DFT results

orthorhombic titanium antimonide (Ti$_3$Sb) (Cmcm)
functional: SCAN
remark: doubtful: it includes the strain energy of another functional's geometry
enthalpy of formation: -0.4 eV per atom

orthorhombic cesium rubidium platinum antimonide (CsRb$_3$Pt$_2$Sb$_4$) (Amm2)
functional: r2SCAN
enthalpy of formation: -0.6 eV per atom

tetragonal BaBi$_2$Cd$_2$H$_2$Sr (P4mm), 1:1 superlattice
functional: PBEsol+D3(BJ)
enthalpy of formation: -0.6 eV per atom

orthorhombic rubidium potassium silver phosphide (RbKAgP) (Ama2)
functional: r2SCAN
enthalpy of formation: -0.4 eV per atom

tetragonal manganese cobalt ruthenium antimonide (MnCoRu$_4$Sb$_2$) (P4/mmm), 2:2 superlattice
functional: r2SCAN
remark: not the ground state; doubtful: it includes the strain energy of another functional's geometry
enthalpy of formation: 0.0 eV per atom

monoclinic HfSeTeZr (Pm), 1:1 superlattice
functional: r2SCAN
enthalpy of formation: -1.1 eV per atom

tetragonal Ti$_2$W$_4$MnCo intermetallic (P-4m2), 1:1 superlattice
functional: MACE-MPA-0 (machine-learned potential)
enthalpy of formation: -0.1 eV per atom

rhombohedral Ti$_2$Co$_3$Ir$_3$ intermetallic (R-3m), 1:1 superlattice
functional: SevenNet-l3i5 (machine-learned potential)
enthalpy of formation: -0.5 eV per atom

rhombohedral In$_2$O$_6$SbSc (R3), 2:2 superlattice
functional: PBEsol
enthalpy of formation: -2.0 eV per atom

tetragonal Mg$_4$CoCu$_3$ intermetallic (P4/mmm)
functional: r²SCAN-L
remark: doubtful: it includes the strain energy of another functional's geometry
enthalpy of formation: -0.1 eV per atom

TiVN2 (R-3m), 2 + 2 superlattice
functional: PBEsol
enthalpy of formation: -1.6 eV per atom

CGaTi$_2$ MAX phase (P6$_3$/mmc)
functional: LDA
remark: doubtful: it includes the strain energy of another functional's geometry
enthalpy of formation: -0.8 eV per atom

Hf2Ni8AgHg (P-4m2), 1 + 1 superlattice
functional: PET-OMat-S (machine-learned potential)
enthalpy of formation: -0.3 eV per atom

monoclinic CuLa$_2$LiS$_2$Sr$_2$Te$_4$ (C2/m), 2:2 superlattice
functional: PBEsol
enthalpy of formation: -1.5 eV per atom

tetragonal CCa$_6$Mg$_2$N (P4/mmm), 1:1 superlattice
functional: r2SCAN
enthalpy of formation: -0.2 eV per atom

orthorhombic VPd$_2$ intermetallic (Immm)
functional: r2SCAN
enthalpy of formation: -0.3 eV per atom

FeReAu2Ga4 (P2/m), 2 + 2 superlattice
functional: PBEsol
enthalpy of formation: 0.0 eV per atom

monoclinic AgAuBr$_2$CuI$_2$ (C2), 1:1 superlattice
functional: WC
enthalpy of formation: -0.2 eV per atom

cubic FeIr$_3$ intermetallic (Pm-3m)
functional: PBEsol
remark: not the ground state; doubtful
enthalpy of formation: 0.0 eV per atom

BaSr2TeS2 (Cc)
functional: MACE-MPA-0+D3(BJ) (machine-learned potential)
enthalpy of formation: -2.1 eV per atom

orthorhombic Ti$_2$Cu$_5$Ni$_5$ intermetallic (Pmmm), 1:1 superlattice
functional: PBEsol
enthalpy of formation: -0.2 eV per atom

6R-TaS2 (R3m)
functional: LDA
enthalpy of formation: -1.2 eV per atom
measured: TaS2 (phase not stated): formation enthalpy -1.223 eV/atom (298.15 K)

monoclinic Ba$_2$Cu$_3$MgP$_2$Sb$_2$ (Pm), 2:2 superlattice
functional: PBEsol
enthalpy of formation: -0.6 eV per atom

delafossite AgInO2 (R-3m)
functional: HSE06
enthalpy of formation: -1.1 eV per atom